Task: estimate the DFT-r2SCAN result for Ni3InN (space group No. 221) (DFT-r2SCAN optimised crystal structure).
Answer: ρ₀λ figure of merit in the constant-mean-free-path approximation 20.4 ×10⁻¹⁶ Ω m²

Task: estimate the DFT-r2SCAN result for the V_O+H complex in a-GaZnO with Ga:Zn = 5:1 (remark: a learned potential made the glass; not checked against measurements).
Answer: site-to-site standard deviation of the minimum single-hop barrier from metal-bound H to a hydroxyl, q = +1 0.26 eV and SD over sites of the lowest one-hop barrier, H moving among the metal atoms, q = +1 0.53 eV

Q: What does rev-vdW-DF2 give for Pt-doped Pd(111) (one substitutional Pt in the topmost layer) (remark: this method missed its lab check on pure metals)?
A: The substitution energy E_sub (Pt on the Pd site, elemental solid reference states) is 0.00 eV and the solute segregation energy (zero at the corresponding site 4.5 Å deep, negative where this site is more stable) is 0.10 eV.

Q: What does ωB97M-V//ωB97X-D3(BJ) give for gaseous CFCl3 (name: trichlorofluoromethane)?
A: The energy change of the cation on relaxation from the neutral geometry (cation consists of weakly bound fragments) is -0.46 eV.

Q: What does r2SCAN+rVV10 give for O3 on Ru(0001) precovered with 0.25 ML O in hcp sites, (2×2) cell (molecular adsorbate, areal density 0.99 nm⁻²) (remark: a lower site may have been missed; at best metastable, as a reacted form is lower in r2SCAN+rVV10)?
A: The E_def,surf is 0.13 eV, the adsorbate deformation energy is 1.11 eV, the interaction energy (E_int) of the distorted fragments, adsorbate and surface is -4.91 eV, the E_c^nl contribution to E_ads is -0.30 eV, the change in zero-point energy upon adsorption is 0.01 eV and the highest adsorbate harmonic frequency is 851 cm-1.

Task: estimate the PBE0-D4//rev-vdW-DF2 result for BF3 in solid form (crystalline molecular solid, P-1 symmetry, primitive-cell Z = 8) (remark: the same calculation in rev-vdW-DF2 missed its lab check on differences between like compounds).
Answer: electronic energy change on sublimation (no vibrational terms) 27.9 kJ mol⁻¹, heat of sublimation at 298 K 23.2 kJ mol⁻¹ and D4 dispersion contribution to the static sublimation energy 18.3 kJ mol⁻¹

Task: estimate the DFT-PBEsol result for the band of the umbrella of CH3 bonded to Si (2 modes per cell) at the reacting site after the step N-H* + SiMe2(NMe2)2 → N-SiMe2(NMe2)* + HNMe2 on NH2/NH-terminated β-Si3N4(0001) (6.0 NH2 nm⁻², 6.0 NH nm⁻²) (in-plane cell area of 1.5 nm²) (remark: not checked against measurements; the product may have lower forms; rough, from few k-points).
Answer: IR intensity per cell summed over both in-plane directions 100 km/mol

Q: What does r2SCAN with HSE06 band edges + a hydrogenic model with r2SCAN's band mass give for Bi substituting for Si in zinc-blende GeSi (remark: spin-orbit coupling matters here, and is left out; this method missed its lab check)?
A: The (0/+) charge transition level above the VBM is 1.07 eV and the (0/+) charge transition level below the CBM is 0.02 eV.

Q: What does DFT (LDA) give for polar orthorhombic HfO2 (space group 29) with a cation-site Ti fraction of 6.25% ((111) film with ε_xx = ε_yy = 0% in the film plane, one Hf30Ti2O64 SQS supercell, homogeneous reversal via space group Pbcm, O atoms traversing the cation planes) (remark: not checked against measurements)?
A: The ferroelectric switching energy barrier is 153.3 meV per formula unit, the total energy change on polarization reversal with the dopant configuration frozen is 0.1 meV per formula unit and the spontaneous polarization P_s (half the switched charge along c) is 67.5 μC cm⁻².

Task: estimate the RPBE//rev-vdW-DF2 result for the reaction Cu(acac)2(g) + 2 [AlI3]2(g) + 4 H2(g) → CuAl2(s) + 2 Al(acac)I2(g) + 8 HI(g) (acac: acetylacetonate) (remark: this method missed its lab check, putting depositions too far uphill).
Answer: electronic energy of reaction 3.14 eV, reaction Gibbs energy at 200 °C with all gaseous species at partial pressures of 1 bar 0.76 eV, reaction Gibbs energy at 300 °C with all gaseous species at partial pressures of 1 bar 0.32 eV and reaction Gibbs energy at 400 °C with all gaseous species at partial pressures of 1 bar -0.11 eV

Task: estimate the r2SCAN+rVV10 result for wurtzite-type AlN with Sc substituting 16.7% of the cations in c-axis-oriented columns (Al40Sc8N48 periodic cell, no epitaxial constraint, relaxed lattice, free of domain walls).
Answer: clamped-ion piezoelectric constant e33 -0.46 C/m2, e33 (internal-strain contribution) 2.46 C/m2 and clamped-ion elastic stiffness constant c33 417 GPa

Q: What does ωB97M-V/SMD//B3LYP-D4 give for the second intermediate in the aqueous cleavage of the Si-Si bond of SiH2(OH)-SiH2OH (a cluster model of silicon) by HF2⁻ (3 further explicit waters, etchant at 1 mol/L, associative path; at this point: with the bond broken and a new group on the center)?
A: The IAO partial charge of the central Si is 1.43 e, the leaving Si atom charge (IAO) is 0.25 e and the Wiberg bond order of the new Si–F bond is 0.60.

Task: estimate the DD-PBE0 on HSE06 geometries result for Ru substituting for Zn in zinc oxide (charge +1, spin 5/2, about C3v symmetry, nucleus: Zn with 4 O at 1.95 to 2.02 Å, 3.29 Å from the atom with the most spin, mean of 3 alike).
Answer: C_Q(⁶⁷Zn) 11.2 MHz and spin density integrated over the atom's Voronoi cell 0.006 electrons

Task: estimate the r2SCAN+rVV10 result for polar orthorhombic (Pca21) Hf0.5Zr0.5O2 with Si on 6.25% of the cation sites (stress-free, one quasi-random Hf15Zr15Si2O64 cell, uniform polarization reversal through the tetragonal structure) (remark: not checked against measurements; the tetragonal structure is distorted).
Answer: total energy change on polarization reversal with the dopant configuration frozen 2.6 meV per formula unit and spontaneous polarization P_s (half the switched charge along c) 41.7 μC cm⁻²

Task: estimate the ωB97M-V//ωB97X-D3(BJ) (ωB97X-V for some structures) result for the gas-phase oxygen transfer Ru(PhEt) + N2O → RuO(PhEt) + N2 (PhEt: ethylbenzene).
Answer: Eckart tunnelling factor for the highest-energy transition state of the triplet pathway at 100 °C 1, Eckart tunnelling factor for the highest-energy transition state of the triplet pathway at 200 °C 1, Eckart tunnelling factor for the highest-energy transition state of the triplet pathway at 300 °C 1 and Eckart tunnelling factor for the highest-energy transition state of the triplet pathway at 400 °C 1

Q: What does DD-PBE0 on HSE06 geometries give for Cl on C's site next to interstitial O in 4H-SiC (space group P63mc) (4H polytype, charge 0, spin 1/2, on the quasi-cubic site of C, about Cs symmetry, nucleus: Si with 4 C at 1.87 to 1.90 Å and 1 Si at 2.59 Å, 2.59 Å from the atom with the most spin, mean of 2 alike) (remark: rough, as it's sensitive to the k-mesh; the isotropic part lacks core polarization)?
A: The ²⁹Si isotropic hyperfine coupling constant is -21.4 MHz and the ²⁹Si dipolar hyperfine coupling T (A∥ = a_iso + 2T) is -1.69 MHz.

Q: What does DFT-HSE06 give for wurtzite AlN with As on 8.33% of the anion sites (stress-free, Al48N44As4 cell) (remark: the same calculation in r2SCAN+rVV10 missed its lab check)?
A: The ε_∞,⊥ is 4.60 and the ε_zz^∞ (z ∥ c) is 4.92.

Q: What does r2SCAN+rVV10 give for SiHMe3 adsorbed on bare C54-TiSi2(001) (molecular adsorbate, areal density 0.64 nm⁻²) (remark: not checked against measurements; the thin slab distorts; the surface is metastable, as it has a lower form; at best metastable, as a reacted form is lower in r2SCAN+rVV10)?
A: The adsorption energy (negative if bound) is -0.89 eV.

Task: estimate the DFT-r2SCAN result for the complex formed by P substituting for Si and B substituting for Si in alpha-quartz silica (charge +1, C1 symmetry, local vibrational mode: the 2nd highest of 2, in a phonon gap).
Answer: mode kinetic energy fraction on O at 1.43 Å from the defect's B 0.03

Task: estimate the DFT-r2SCAN result for Ga substituting for Si in B20 cobalt monosilicide (space group No. 198) (remark: not checked against measurements).
Answer: relaxation volume 3.1 Å³, slope of the defect formation energy versus biaxial strain in the (001) plane (tensile positive) -58 meV/% and formation energy change per unit tensile strain under [100] uniaxial stress -21 meV/%

Task: estimate the rev-vdW-DF2 on r2SCAN+rVV10 geometries result for single Ca atom on free-standing monolayer 1H-MoS2 with a single Mo vacancy (remark: the same calculation in r2SCAN+rVV10 missed its lab check).
Answer: binding energy at the global-minimum site with respect to the free atom, positive if bound 6.04 eV, transition-state energy relative to the isolated atom, for passage through the sheet -4.36 eV, energy at the most stable site relative to an adatom on the pristine sheet -4.69 eV and energy difference between the penetration transition state and an adatom on the pristine sheet, positive if the transition state is higher -3.01 eV

Task: estimate the r2SCAN+rVV10 result for the reaction OH* + Hacac → acac* + H2O (Hacac = acetylacetone (enol)) on Cu native-oxide surrogate, Cu2O(100) with 5.6 bridging OH per square nanometer (A = 1.43 nm² per cell) (remark: not checked against measurements).
Answer: reaction energy from the separated reactants to the adsorbed products -0.52 eV, reaction energy from the separated reactants to the separated products -0.26 eV and product desorption energy 0.25 eV

Q: What does DFT-PBEsol give for the step edge parallel to [011] between (100) terraces of rhodium (space group No. 225) (non-reconstructed (7 -1 1) vicinal slab, 1 ML step height, 9.3 Å terrace width)?
A: The E_step(unrelaxed) − E_step(relaxed) per step period is 55 meV, the number of extra broken bonds per step period relative to the terraces (3.20 Å cutoff) is 1, the repeat distance along the step is 2.67 Å and the step height h is 1.89 Å.

Q: What does DD-PBE0 on r2SCAN geometries give for an extra Mg atom in hydrogenated amorphous silicon carbonitride (SiCN:H) with 39% H (charge +1, Fermi level at mid-gap, mean over cells' lowest sites) (remark: not checked against measurements; the glass is a bond-switching model; charge or spin leaves the guest in some cells; the glass settled further in some cells)?
A: The solution energy relative to a free magnesium atom is -0.37 eV.

Q: What does DFT-r2SCAN give for O_i in a-In-Ga-Zn-O (In:Ga:Zn = 4:2:3) (where, in charge state 0, a peroxide bond joins an O with 2.11 and 2.29 Å bonds to In and an O with 2.17 and 2.21 Å bonds to In, E_F at the conduction band bottom, referenced to half the energy of O2) (remark: a learned potential made the glass; not checked against measurements, and a related check on crystals missed; one site in one model)?
A: The charged-state formation energy (q = 0) is 0.80 eV and the charged-state formation energy (q = -2) is 0.07 eV.

Task: estimate the DLPNO-CCSD(T)/CBS//B3LYP-D4 plus ωB97M-V/SMD solvation with no outer waters and a literature proton hydration energy result for the dissociation CH4O3S ⇌ CH3O3S⁻ + H⁺ in water (ligand, in any protonation state: methanesulfonate) (remark: the same calculation in ωB97M-V/SMD missed its lab check; the method's mean absolute error on like measurements is 3.2 log units).
Answer: acidity constant pK_a at 25 °C -4.6

Q: What does HSEsol give for Cr substituting for Ga in gallium nitride (most stable configuration of each charge state) (remark: not checked against measurements)?
A: The defect relaxation volume for q = 0 is 1.1 Å³, the formation energy sensitivity to equibiaxial tensile strain in the (001) plane for the defect with charge 0, ∂E_form/∂ε is -61 meV/%, the lowest slope of formation energy vs. tensile strain among defect orientations, uniaxial stress along [100], charge 0 is -54 meV/% and the dE_f/dε for uniaxial stress ∥ [100] (ε > 0 in tension, q = 0, max. over orientations) is -4 meV/%.

Q: What does DFT-r2SCAN give for an O vacancy with added 2 H near the interface of amorphous Al2O3 on amorphous InGaZnO4 (1.4 Å into the amorphous Al2O3 from interface 2) (remark: one site in one model; a nearby site is lower; a lower state of another sort isn't counted; a lower structure may be missing; the passivant doesn't stay bonded at the defect; includes a wider rearrangement of the stack; an unsure charge correction; not checked against measurements)?
A: The binding energy of 2 H atoms relative to separate interstitials 5.2 Å into amorphous Al2O3 (positive if bound), Fermi level at the amorphous InGaZnO4 valence-band edge is -0.23 eV, the binding energy, positive = bound, referenced to 2 separate H interstitial atoms 5.2 Å into the amorphous Al2O3, at E_F = E_mid(a-InGaZnO4) is -0.23 eV and the E_b (positive = bound) vs. 2 isolated interstitial H atoms 5.2 Å into a-Al2O3, E_F at the CBM of a-InGaZnO4 is -0.23 eV.

Task: estimate the transition-state theory on optB88-vdW//r2SCAN+rVV10 (no better than guessing on published processes) result for the initial uptake of RuO4 after the inhibitor benzotriazole (100 Pa; a full layer wherever it stays) on Ru(0001) (bare) versus SiOCH, represented by methylated amorphous SiO2 with 2.8 Si–CH3 and 1.4 OH per nm² (partial pressure of the precursor: 10 Pa) (remark: r2SCAN+rVV10 missed its lab check on sticking probabilities; first steps on ideal surfaces, not a film's selectivity; one patch of a glass that a learned potential made; the slab may have a lower form; this approach missed its lab check on selectivity; uptake on Ru(0001) may be too high; uptake on SiOCH may be too low).
Answer: log10 uptake rate on Ru(0001) minus log10 uptake rate on SiOCH at 150 °C 12.0, log10 uptake rate on Ru(0001) minus log10 uptake rate on SiOCH at 250 °C 10.5 and log10 uptake rate on Ru(0001) minus log10 uptake rate on SiOCH at 350 °C 9.5

Task: estimate the detailed balance with unit sticking on optB88-vdW//rev-vdW-DF2 result for F adatom on Co(0001) (remark: the same calculation in rev-vdW-DF2 missed its lab check on binding energies).
Answer: log10 k_des (s⁻¹) at 200 °C -31.7, log10 k_des (s⁻¹) at 300 °C -23.6 and log10 k_des (s⁻¹) at 400 °C -17.9

Task: estimate the PBEsol + Landauer transport result for Σ5 (210)[001] symmetric tilt grain boundary of Cu3Au-type Al3Sc with substitutional Ru on Sc sites (GB solute coverage = 0.89 atoms nm⁻²) (remark: the same calculation in r2SCAN missed its lab check on pure metals' clean boundaries; may not be converged; the boundary changed form in its last relaxation).
Answer: increase in resistance-area product over the clean boundary 0.34 fΩ m², specific resistance (resistance × area) 1.82 fΩ m², mean electron reflectivity 51.3 % and area-normalised Landauer conductance, G/A 0.2817 ×10¹⁵ S/m²

Q: What does DD-RSH-CAM give for P substituting for Zr in lead zirconate (space group No. 55) (remark: this charge state isn't settled)?
A: The shortest P–O bond length, q = +1 is 1.52 Å, the P displacement from the ideal lattice site, charge state +1 is 0.79 Å, the shortest P–O bond length, q = -1 is 1.56 Å and the P displacement from the ideal lattice site, charge state -1 is 0.69 Å.